Calculated properties

Q: What does r2SCAN give for an In atom (bonded to 6 O; 3.75 Å from the defect) at an O vacancy with one H 2.3 Å away (charge -1; as H on metal; the missing O was bonded to 1 In and 2 Zn; the metals nearest to the vacant site are Zn at 1.5 Å, Zn at 1.6 Å, In at 1.8 Å, In at 3.0 Å and In at 3.7 Å) in amorphous In-Zn-O with In:Zn = 5:1 (remark: not checked against measurements; a learned potential made the glass; it may ionize in a larger cell; metals trap two of the electrons, and in HSE06 such forms are almost never as stable as charge +1; without the cell's charged background, about 0.2 eV higher per unit of positive charge; with the core hole its sign may differ)?
A: The initial-state In 1s binding-energy shift (relative to its element's mean in the defect-free film) is -0.33 eV and the initial-state In 1s binding-energy shift (relative to the same atom without the defect) is 0.04 eV.